DFT results

HfN$_4$TaZr$_2$ in P2/m was studied in r²SCAN, where its lattice constant a equals 5.529 Å, its lattice constant b equals 3.196 Å, its lattice constant c equals 5.539 Å, its density equals 10.76 g/cm³, its mean distance to the nearest neighbour equals 2.238 Å and its β of the conventional cell equals 109.4 °.